{"compound": "Si", "system": "Sn_{Si}–Ga_{Si} center, charge 0, spin 1/2, about C3v symmetry, nucleus: Si with 4 Si at 2.35 to 2.36 Å, 7.74 Å from the atom with the most spin, mean of 3 alike", "method": "HSE06 hybrid DFT", "remark": "probably depends on the cell's size; the isotropic part lacks core polarization", "smallest-magnitude principal value of the ²⁹Si hyperfine tensor [MHz]": -1.13, "intermediate-magnitude principal value of the ²⁹Si hyperfine tensor [MHz]": -1.37, "silicon-29 hyperfine interaction along the principal axis of strongest coupling [MHz]": -6.56}